{"formula": "amorphous SiO2 with 4.1 OH per nm²", "case": "band of the Si-O stretch of OH bonded to Si (mixed with the motion of the slab's own bonds; the higher in wavenumber of 2 such; one mode per cell) at the reacting site before the step O-H* + O-Si(nPr)Cl2* → (O)2Si(nPr)Cl* + HCl (earlier: Si(nPr)Cl3 binds at O-H and loses Cl as HCl), 1.5 nm² cell", "xc": "DFT (PBEsol)", "remark": "not checked against measurements; one small patch, and a learned potential made the glass; rough, from few k-points", "total in-plane IR intensity per cell (both components added) [km/mol]": 25}
{"formula": "β-Si₃N₄(0001) with 6.0 NH₂/nm² and 6.0 NH/nm²", "case": "band of the scissor of NH2 bonded to Hf and Si (3 modes per cell) at the reacting site before the step N-H* + N-HfCl3* → (N)2HfCl2* + HCl (earlier: HfCl4 binds at N-H and loses Cl as HCl), cell area 1.5 nm²", "xc": "r2SCAN+rVV10", "remark": "not checked against measurements", "IR intensity per cell from the dynamic dipole normal to the surface [km/mol]": 29}
{"formula": "Si(110) covered with hydrogen except at the reacting site", "case": "band of the Si-H stretch of SiH bonded to Ge and two Si (one mode per cell) beside the reacting site before the step SiH2Cl2(g) → SiH2Cl* + Cl* (at two bonded surface atoms (bare Ge and bare Ge)), cell area 1.3 nm²", "xc": "DFT (PBEsol)", "remark": "not checked against measurements", "IR intensity per cell from the dynamic dipole normal to the surface [km/mol]": 6.7}
{"formula": "amorphous InGaZnO4 with 6.9 OH per nm²", "case": "band of the O-H stretch of OH bonded to two Zn (mixed with the O-H stretch of OH bonded to Ga and In; one mode per cell) at the reacting site after the step O-H* + O-SiH3* → (O)2SiH2* + H2 (earlier: SiH3(NiPr2) binds at O-H and loses NiPr2 as HNiPr2), 1.2 nm² cell", "xc": "r2SCAN+rVV10", "remark": "not checked against measurements; one small patch, and a learned potential made the glass; the product may have lower forms", "IR intensity per cell from the dynamic dipole normal to the surface [km/mol]": 30}
{"formula": "clean germanium (100) surface with p(2×2) dimer buckling", "case": "band of the umbrella of CH3 bonded to Si (3 modes per cell) at the reacting site after the step SiMe3(NMe2) → SiMe3* + NMe2*, cell area 1.3 nm²", "xc": "DFT (PBEsol)", "remark": "not checked against measurements; the product may have lower forms", "IR intensity per cell from the dynamic dipole normal to the surface [km/mol]": 3.9}
{"formula": "clean Mo(110) surface", "case": "band of the skeletal bend at N bonded to two C and two Mo (the higher in wavenumber of 2 such; one mode per cell) at the reacting site after the step NMe2* → MeN=CH2* + H* (earlier: NMe2 is adsorbed alone), cell area 1.1 nm²", "xc": "DFT (PBEsol)", "remark": "not checked against measurements; the product may have lower forms", "IR intensity per cell from the dynamic dipole normal to the surface [km/mol]": 0.0}
{"formula": "hydroxylated m-HfO₂(1̄11) surface (OH coverage: 2.3 nm⁻² terminal, 2.3 nm⁻² bridging)", "case": "band of the wag of CH2 bonded to two C (one mode per cell) at the reacting site after the step O-H* + Si(nPr)Cl3 → O-Si(nPr)Cl2* + HCl, cell area 1.3 nm²", "xc": "DFT (PBEsol)", "remark": "not checked against measurements; the product may have lower forms; rough, from few k-points", "total in-plane IR intensity per cell (both components added) [km/mol]": 0.8}